First-principles data

crystal & space group & method & result \\
\hline
CsTlPb2Cl6 & Amm2 & r²SCAN+rVV10 & theoretical direct band gap with SOC 1.79 eV \\
Ga$_{3}$RhSr & P6$_{3}$/mmc & r2SCAN & ρλ along the worst axis 18.2 ×10⁻¹⁶ Ω m² \\
WInNaF$_{6}$ & P$\bar{3}$1c & r²SCAN+U & m$_{e}$* 47.00 mₑ \\
Ni$_{4}$Ti$_{3}$Zr$_{2}$ & P2$_{1}$/c & r2SCAN & ρλ along the worst axis 26.7 ×10⁻¹⁶ Ω m² \\
Rb2PuCl5 & Pnma & r²SCAN+rVV10 & density of states effective mass for electrons 9.0 mₑ; effective density of states in the conduction band at 300 K 6.8e+20 per cm³; gap to the next-higher conduction band in the same spin channel 0.00 eV; opposite-spin CB edge relative to the overall CB minimum 1.62 eV; density-of-states mass m$_{d}$* for holes 24 mₑ; effective valence band density of states (300 K) 2.9e+21 per cm³ \\
ScNi3Zn9 & C2/m & r2SCAN & formation energy from the elements -0.27 eV atom⁻¹ \\
C$_{26}$H$_{14}$F$_{4}$I$_{2}$N$_{6}$ & P$\bar{1}$ & r²SCAN+rVV10 & rate of change of the band gap with pressure -48.4 meV/GPa; theoretical dE_g/d ln V 0.55 eV; theoretical rate of change of the minimum vertical gap with the natural logarithm of volume 0.74 eV; hydrostatic bulk modulus 11.3 GPa \\
Na$_{3}$VAsO$_{7}$C & P2$_{1}$/m & r²SCAN+U & magnetic moment per atom 0.00 μ_B/atom \\
MnB$_{2}$S$_{4}$O$_{16}$ & P2$_{1}$/c & r²SCAN+U shifted to the HSE06 gap & refractive index n (λ → ∞) 1.59; high-frequency dielectric constant 2.51; optical constant n at 589 nm 1.60; birefringence in the long-wavelength limit 0.027; optical anisotropy Δn (589 nm) 0.028; constringence 81 \\
C$_{8}$H$_{8}$N$_{8}$O$_{7}$ & P$\bar{1}$ & r²SCAN+rVV10 & formation energy from the elements -0.14 eV atom⁻¹ \\
Pd$_{4}$ZrSc$_{2}$Ge$_{4}$ & Immm & r2SCAN & elastic stiffness C11 213 GPa; elastic stiffness C12 103 GPa; elastic stiffness C13 97.8 GPa; elastic stiffness C22 241 GPa; elastic stiffness C23 90.5 GPa; elastic stiffness C33 243 GPa \\
Ru$_{2}$MgLa$_{6}$ & C2/m & r2SCAN & elastic stiffness C44 20.3 GPa; elastic stiffness C55 19.9 GPa; elastic stiffness C66 24.1 GPa; elastic stiffness C15 5.3 GPa; elastic stiffness C25 -4.4 GPa; elastic stiffness C35 -1.3 GPa \\